Simulation summary

When tetragonal CsTaWN4 (I-4, no. 82) is calculated with DFT-HSE06, the calculated Eg is 2.34 eV.

When triclinic Ca23HgSb8(BO3)8 (P1, no. 1) is calculated with r2SCANh, the calculated Eg is 1.07 eV.

When triclinic KLa2CuMo4O16 (P1, no. 1) is calculated with DFT-HSE06, the calculated Eg is 2.81 eV.

We ran HSE06+D3 on Li2CdSiTe4 (Pmn21) and found that its calculated Eg is 2.26 eV.

We ran DFT-r2SCAN on Ac3AlTe6 (P21212) and found that its calculated Eg is 0.84 eV.

When tetragonal MgAs2O6 (P42/mnm, no. 136) is calculated with DFT-r2SCAN, the calculated Eg is 1.49 eV.

When monoclinic Zr2O3(TeO3) (P21, no. 4) is calculated with DFT-HSE06, the calculated Eg is 4.50 eV.

We ran DFT-HSE06 on tetragonal KPb14MoS16 (I4/mmm, no. 139) and found that its calculated Eg is 0.37 eV.

We ran DFT-HSE06 on monoclinic Ag2ScAlSi4O12 (C2, no. 5) and found that its calculated Eg is 4.70 eV.

When monoclinic Ca5Al6V4O24 (C2, no. 5) is calculated with DFT-HSE06, the calculated Eg is 4.66 eV.

We ran r2SCAN+U on triclinic Ca7Mn8Si17O48 (P1, no. 1) and found that its calculated Eg is 3.16 eV.

When tetragonal ZnGa14GeN16 (P-42m, no. 111) is calculated with r2SCANh, the calculated Eg is 2.87 eV.